Computed values

[DFT-PBEsol] Mg cluster with 4 atoms on θ-TaN(0001), the next N sites being fully occupied by NH, most stable isomer lying flat on the surface (remark: an idealized termination): minimum intra-cluster Mg-Mg bond length = 2.91 angstrom, distance to the nearest surface N atom = 2.09 angstrom, cluster charge by Bader (QTAIM) partitioning = 4.37 e, Hirshfeld-partitioned net spin moment on the supported cluster = 0.0 Bohr magnetons, cluster–support adhesion energy, E_adh (gas-phase cluster fixed in the adsorbed geometry as reference, positive for binding) = 5.27 eV